PdLi3 [Fm-3m] was studied in r2SCAN + Boltzmann transport with electron-phonon scattering (remark: this method missed its lab check on Hall coefficients for a constant mean free path), where its ordinary Hall effect (OHE) coefficient at 295 K (weak field, negative for electrons) equals 0.884 ×10⁻¹⁰ m³/C and its phonon-limited μ_H(295 K) equals 8.3 cm2/V·s.
InRhLi2 [F-43m] was studied in RPBE + Boltzmann transport with electron-phonon scattering (remark: the same calculation in r2SCAN missed its lab check on Hall coefficients for a constant mean free path), where its ordinary Hall effect (OHE) coefficient at 295 K (weak field, negative for electrons) equals 0.902 ×10⁻¹⁰ m³/C and its phonon-limited μ_H(295 K) equals 10 cm2/V·s.
orthorhombic molybdenum nickel boride (r2SCAN structure, axes a < b < c) was studied in LAK + Boltzmann transport with a constant relaxation time (remark: the same calculation in r2SCAN missed its lab check on Hall coefficients for a constant mean free path), where its ordinary Hall coefficient R_0 at 295 K in a weak field parallel to a (negative for electron-like carriers) equals 5.17 ×10⁻¹⁰ m³/C, its ordinary Hall effect (OHE) coefficient in a weak b-axis magnetic field at 295 K (negative for electrons) equals -4.99 ×10⁻¹⁰ m³/C, its low-field ordinary R_H (295 K, H ∥ c) equals 3.82 ×10⁻¹⁰ m³/C and its 295 K ordinary Hall coeff. (low field, avg. over directions, − for electrons, + for holes) equals 1.33 ×10⁻¹⁰ m³/C.
Pd2In3 [P-3m1] (r2SCAN structure) was studied in LAK + Boltzmann transport with a constant relaxation time (remark: the same calculation in r2SCAN missed its lab check on Hall coefficients for a constant mean free path), where its ordinary Hall coefficient R_0 at 295 K in a weak field parallel to a (negative for electron-like carriers) equals 2.51 ×10⁻¹⁰ m³/C, its low-field ordinary R_H (295 K, H ∥ c) equals 3.83 ×10⁻¹⁰ m³/C and its 295 K ordinary Hall coeff. (low field, avg. over directions, − for electrons, + for holes) equals 2.95 ×10⁻¹⁰ m³/C.
Within r2SCAN + Boltzmann transport with a constant mean free path, LaOs4Sb12 [Im-3] (r2SCAN structure) (remark: this method missed its lab check) is found to have an ordinary Hall effect (OHE) coefficient at 295 K (weak field, negative for electrons) of 20.9 ×10⁻¹⁰ m³/C.
Within r2SCAN + Boltzmann transport with electron-phonon scattering, epsilon-HfH2 [I4/mmm] (remark: this method missed its lab check on Hall coefficients for a constant mean free path) is found to have an ordinary Hall coefficient R_0 at 295 K in a weak field parallel to a (negative for electron-like carriers) of -5.75 ×10⁻¹⁰ m³/C, a low-field ordinary R_H (295 K, H ∥ c) of -11.7 ×10⁻¹⁰ m³/C, a 295 K ordinary Hall coeff. (low field, avg. over directions, − for electrons, + for holes) of -7.74 ×10⁻¹⁰ m³/C and a phonon-limited μ_H at 295 K (from directional averages) of 59 cm2/V·s.
Ni7Y3B2 [P63/mmc] (r2SCAN structure) was studied in HSE06 + Boltzmann transport with a constant relaxation time (remark: the same calculation in r2SCAN missed its lab check on Hall coefficients for a constant mean free path), where its ordinary Hall coefficient R_0 at 295 K in a weak field parallel to a (negative for electron-like carriers) equals -3.77 ×10⁻¹⁰ m³/C, its low-field ordinary R_H (295 K, H ∥ c) equals -5.23 ×10⁻¹⁰ m³/C and its 295 K ordinary Hall coeff. (low field, avg. over directions, − for electrons, + for holes) equals -4.26 ×10⁻¹⁰ m³/C.
rock-salt tin monophosphide was studied in RPBE + Boltzmann transport with electron-phonon scattering (remark: the same calculation in r2SCAN missed its lab check on Hall coefficients for a constant mean free path), where its ordinary Hall effect (OHE) coefficient at 295 K (weak field, negative for electrons) equals -2.27 ×10⁻¹⁰ m³/C and its phonon-limited μ_H(295 K) equals 21 cm2/V·s.